At the r2SCAN+rVV10 level, the reaction O-H* + Mo(cht)(CO)3 → O-Mo(CO)3(cht·H)* (Mo(cht)(CO)3 = tricarbonyl(cycloheptatriene)molybdenum) on amorphous HfO2 with 6.7 OH per nm² (1.19 nm² cell) (remark: this method missed its lab check on barriers; a higher saddle may lie on the way; a lower path may exist; one patch of a glass that a learned potential made) shows a reaction barrier from the adsorbed state of 1.58 eV and an E_TS − E(separated reactants) of 0.36 eV.